Crystal; Symmetry; Case; Theory; Remark; Result
GeSi2O6; C2; ε_[100] = +1%, uniaxial; LDA; doubtful: it includes the strain energy of another functional's geometry; elastic strain energy 1.881 meV atom⁻¹
SbVC2; -; ultrathin sheet, strained +1.2% along both in-plane axes; PBEsol; -; "elastic strain energy 4.362 meV atom⁻¹; mean in-plane stress (σ_xx + σ_yy)/2 (negative in compression) 2.671 N/m"
MgZnGeO4; Imma; ε_[100] = +1%, uniaxial; MACE-MPA-0 (machine-learned potential); -; "elastic strain energy 0.663 meV atom⁻¹; axial stress under uniaxial loading (tensile positive) 1.922 GPa"
ordered W0.5Mo0.5Te2; P-6m2; +3% equibiaxial strain in (0001), other strain components zero; LDA; -; "elastic strain energy 24.00 meV atom⁻¹; average in-plane stress (tensile positive) 4.997 GPa"
GdInN2; R-3m; +3% equibiaxial strain in (0001), other strain components zero; PET-OMat-S (machine-learned potential); -; "elastic strain energy 27.16 meV atom⁻¹; average in-plane stress (tensile positive) 9.621 GPa"
TaMo2CN2; Cm; (100) biaxial strain, ε = -0.8%; PET-OMat-S (machine-learned potential); -; "elastic strain energy 3.110 meV atom⁻¹; average in-plane stress (tensile positive) -5.888 GPa"
PdNiGeSi; Pmn21; -0.8% biaxial strain in the (001) plane; CHGNet 0.3.0 (machine-learned potential); -; "elastic strain energy 0.337 meV atom⁻¹; average in-plane stress (tensile positive) -0.386 GPa"
TiV2WN4; Pmm2; (001) biaxial strain, ε = +0.8%; PET-OMat-S (machine-learned potential); -; "elastic strain energy 2.815 meV atom⁻¹; average in-plane stress (tensile positive) 5.969 GPa"
AlN; -; -4.5% equibiaxial strain in (11-20), other strain components zero; PBE; -; "elastic strain energy 66.68 meV atom⁻¹; average in-plane stress (tensile positive) -23.86 GPa"
NbGeSb; P4/nmm; +3% uniaxial strain along [110], other dimensions held; SevenNet-0 (machine-learned potential); -; "elastic strain energy 11.94 meV atom⁻¹; axial stress under uniaxial loading (tensile positive) 6.270 GPa"
ordered Mg0.5Zn0.5O; R3m; +2.4% equibiaxial strain in (0001), other strain components zero; PET-MAD-S 1.6 (machine-learned potential); -; "elastic strain energy 12.73 meV atom⁻¹; average in-plane stress (tensile positive) 6.958 GPa"
HoCoCd2Ga3; P-4m2; +3% biaxial strain in the (001) plane; MACE-MPA-0 (machine-learned potential); -; "elastic strain energy 11.50 meV atom⁻¹; average in-plane stress (tensile positive) 2.983 GPa"
B1 ZnO; -; -3% equibiaxial strain in (110), other strain components zero; SevenNet-l3i5 (machine-learned potential); -; "elastic strain energy 24.03 meV atom⁻¹; average in-plane stress (tensile positive) -13.43 GPa"
cubic Ag2O; -; (001) biaxial strain, ε = -0.8%; PBE; -; "elastic strain energy 0.056 meV atom⁻¹; average in-plane stress (tensile positive) -0.080 GPa"
VW2N3; R32; (0001) biaxial strain, ε = -1.2%; PET-OMat-S (machine-learned potential); -; "elastic strain energy 6.403 meV atom⁻¹; average in-plane stress (tensile positive) -8.838 GPa"
monoclinic ZrO2; -; ε_[001] = -1%, uniaxial; rigid-ion Morse (force field); -; "elastic strain energy 0.655 meV atom⁻¹; axial stress under uniaxial loading (tensile positive) -1.894 GPa"
YLuTa2O8; C2; -1.2% biaxial strain in the (001) plane; MACE-MPA-0 (machine-learned potential); -; "elastic strain energy 2.677 meV atom⁻¹; average in-plane stress (tensile positive) -2.961 GPa"
ordered NaCl0.6I0.4; C2/m; (001) biaxial strain, ε = +1%; PBE; -; "elastic strain energy 0.363 meV atom⁻¹; average in-plane stress (tensile positive) 0.344 GPa"
HfZr2TaMo2; Imm2; (001) biaxial strain, ε = -3%; SevenNet-l3i5 (machine-learned potential); -; "elastic strain energy 20.89 meV atom⁻¹; average in-plane stress (tensile positive) -5.865 GPa"
Li3NbS4; P-43m; +0.75% biaxial strain in the (001) plane; PET-OMat-S (machine-learned potential); -; "elastic strain energy 0.311 meV atom⁻¹; average in-plane stress (tensile positive) 0.231 GPa"
Ni2Ge; P6_3/mmc; (0001) biaxial strain, ε = +1%; PET-MAD-S 1.6 (machine-learned potential); -; "elastic strain energy 3.050 meV atom⁻¹; average in-plane stress (tensile positive) 4.187 GPa"
ordered In0.5Ga0.5P0.5As0.5; R3m; +1.5% equibiaxial strain in (0001), other strain components zero; LDA; -; "elastic strain energy 5.041 meV atom⁻¹; average in-plane stress (tensile positive) 2.307 GPa"
Sn2Si6C7Ge; P3m1; +2.4% equibiaxial strain in (0001), other strain components zero; LDA; doubtful; elastic strain energy 17.48 meV atom⁻¹
α-cristobalite SiO2; P4_12_12; ε_[001] = -1%, uniaxial; Tersoff (force field); -; "elastic strain energy 0.221 meV atom⁻¹; axial stress under uniaxial loading (tensile positive) -0.462 GPa"